Calculated properties

At the r²SCAN+rVV10 with HSE06 band edges level, I replacing Se (ISe) in 2H-tungsten diselenide (growth conditions chosen to minimise the dopant's formation energy, chemical potentials of -1.06 eV (I) and -0.92 eV (Se) referenced to the elements) (remark: the defect may not keep this charge in a larger cell; not checked against measurements) shows an E_f(q = -2, EF = E_VBM) of 6.37 eV.